Computed values

LaBi2O4I [P4/mmm], gap: HSE06, wavelength: 589, thickness: 500
functional: r2SCAN+D4 with independent particles and HSE06's gap, at long wavelengths
long-wavelength refractive index (IPA): 2.43
static birefringence Δn (IPA): 0.160

Mg2Au3PaO6 [C2/m], gap: HSE06, wavelength: 589, thickness: 500
functional: r2SCAN with independent particles and HSE06's gap, at long wavelengths
long-wavelength refractive index (IPA): 2.37
static birefringence Δn (IPA): 0.178

BiCd2GaO6 [R3, #146], gap: HSE06, wavelength: 589, thickness: 500
functional: r2SCAN with independent particles and HSE06's gap, at long wavelengths
long-wavelength refractive index (IPA): 2.18
static birefringence Δn (IPA): 0.079